r²SCAN gives N at the Rh(111)/N-terminated TiN(111) coincidence interface (1 solute per 1.00 nm², 16:13 surface unit cell match, twist angle 13.9°, TiN strain -0.4% and -0.4%) (remark: this method missed its lab check; an idealized interface, with no sites tried inside the TiN; the host has moments that may be an artifact) a Rice-Wang change in cleavage work per impurity atom (negative when embrittling), impurity left on the Rh side of the cleaved interface of -1.79 eV and a W$_{sep}$(segregated) − W$_{sep}$(clean), solute on the Rh free surface of -0.29 J m⁻².

rev-vdW-DF2 gives the overall reaction Ni(PF$_{3}$)$_{4}$ (g) → Ni (s) + 4 PF$_{3}$ (g) (remark: this method missed its lab check, putting depositions too far uphill) a reaction energy (electronic) of 1.91 eV, a reaction free energy at 200 °C with each gas at 1 bar of -0.60 eV, a reaction free energy at 300 °C with each gas at 1 bar of -1.07 eV and a reaction free energy at 400 °C with each gas at 1 bar of -1.52 eV.

rev-vdW-DF2 gives a bilayer of MoSSe (Se-Mo-S from the bottom) on MoSSe (S-Mo-Se from the bottom) sliding from AbA BcB to AbA CaC stacking (stacking written from the bottom layer up, anion sites capitalized) (remark: the same calculation in r2SCAN+rVV10 missed its lab check; sensitive to the choice of valence shells) a FK-model width of a shear domain boundary of 3.98 nm.

HISS + one-dimensional multiphonon theory with HSE06 coupling predicts that a Fe substitutional on Al in alpha-alumina (space group R$\bar{3}$c) (total spin moment of 2 μB in the +1 charge state and 3 μB in the 0 charge state, with a metastable structure in the 0 charge state) (remark: a lower electronic state was found; such values missed their lab check badly, and real capture can be far faster) has a σ$_{p}$ (direct multiphonon, 300 K, q = 0) of 7.1e-18 cm².

PBEsol with a finer k-mesh on r2SCAN+rVV10 geometries predicts that a polar Pca2_1 Hf$_{0.5}$Zr$_{0.5}$O$_{2}$(001) slab between the Ti faces of two TiN(111) electrodes shorted together (single-domain ordered alloy with 8 cation layers, abrupt contacts to rock-salt TiN strained to the film's lattice, zero of polarization at cubic fluorite, polarized toward the top contact, where 1/2 F is added per outermost cation) (remark: the same calculation in HSE06 missed its lab check; sensitive to spin) has an electron barrier Φ$_{e}$ at the interface with negative bound polarization charge of 0.77 eV, a Schottky barrier for electrons Φ$_{Bn}$ (P toward the contact) of 0.63 eV, a depth of the valence-band maximum below the electrode Fermi level (P away from the interface) of 3.28 eV and an E$_{F}$ − E$_{V}$ at the interface that the polarisation points towards of 3.42 eV.

TASK on r2SCAN geometries predicts that the coherent twin boundary on (111) in BeTe (space group F-43m) (a rotation twin, repeated every 36 Å) (remark: not checked against measurements; a shift away from the gap comes only from the repetition) has a calculated bandgap narrowing of -0.039 eV, a valence band maximum relative to that of the perfect crystal of 0.009 eV and a conduction-band-edge shift with respect to the defect-free crystal, ΔE$_{CBM}$ of 0.047 eV.

HSE06 on r2SCAN+rVV10 geometries gives polar o-HfO$_{2}$ co-doped with cation-site V (6.25%) and anion-site N (3.12%) (zero external stress, single Hf$_{30}$V$_{2}$O$_{62}$N$_{2}$ SQS cell, lowest-lying free (unconstrained) switching path found, 32-f.u. cell) (remark: not checked against measurements; the saddle is unconfirmed) a polarization reversal barrier of 27.6 meV per formula unit.

optB88-vdW//r2SCAN+rVV10 gives tricarbonyl(trimethylenemethane)ruthenium adsorbed on a full inhibitor layer of aniline (bound by aniline → C6H6N* + H*; 4.5 per nm²) on bare C54-TiSi2(001) (1.57 nm² cell) (remark: not checked against measurements; the slab has a lower form) an E$_{ads}$ of the molecule (negative = bound) of -0.52 eV.

PBEsol on rescaled r2SCAN geometries (VASP) gives Ca_Al at the ISF on the (111) plane in cubic aluminum phosphide (space group F$\bar{4}$3m) (charge state -1) (remark: not checked against measurements; uncertain by about 0.005 eV from the potential step across the fault) a dopant segregation energy at the site closest to the fault plane, taken from the side of the polar fault with the lower dopant energy, negative values meaning segregation is favored of -0.116 eV.

r2SCAN+rVV10 predicts that a single Cl atom on freestanding pristine 1L h-BN (remark: bonds of the sheet break open; the atom probably desorbs more easily than it passes) has a zero-point correction to the barrier to pass through the sheet from where it lands of 0.03 eV.

r2SCAN+rVV10 predicts that the band of the rock of CH3 bonded to C (mixed with the rock of CH2 bonded to C and N; the 4th highest in wavenumber of 4 such; 2 modes per cell) at the reacting site after the step N-H* + Hf(NEtMe)4 → N-Hf(NEtMe)3* + HNEtMe on α-cristobalite SiO$_{2}$(101) with a surface NH$_{2}$ density of 4.9 nm⁻² (cell area 1.6 nm²) (remark: such values missed their lab check in r2SCAN+rVV10; one of several forms of this termination; the product may have lower forms) has an ω$_{harm}$ (lowest mode of the band) of 786 cm-1, an ω$_{harm}$ (highest mode of the band) of 796 cm-1, a harmonic wavenumber for polarization perpendicular to the surface of 787 cm-1 and a harmonic wavenumber for an electric field parallel to the surface of 794 cm-1.

LC-ωPBE-D3(BJ)/SMD//B3LYP-D4 with no outer waters predicts that the aqueous conversion of [FeF3(OH)(H2O)2]⁻ (distorted octahedral, sextet) to [FeF3(OH)(H2O)]⁻ (trigonal bipyramidal, sextet) (water gained or lost referenced to the liquid) (remark: not checked against measurements) has a ΔG° at 25 °C of -15.1 kJ mol⁻¹.